We ran r²SCAN on HSE06 geometries on Ru replacing Ti (RuTi) in rutile (TiO2) (charge +2, spin 1, about C2 symmetry, nucleus: Ru with 6 O at 1.80 to 2.07 Å, part of the defect and with the most spin) (remark: not checked against measurements) and found that its ¹⁰¹Ru quadrupole coupling constant CQ is 129 MHz.